Compound & Space group & System & Method & Density of states within about 0.4 eV of the Fermi level [states/eV per atom] & Spin polarisation near the Fermi level [%] & Net spin moment of the cell [μB] & Largest spin moment on one atom [μB] \\
\hline
Ba$_2$TiRuO$_6$ & I4/mmm & La$_{\mathrm{Ba}}$, on 1 of 6 sublattice sites & GGA-PBEsol & 0.322 & -47.25 & 4.991 & 0.988 \\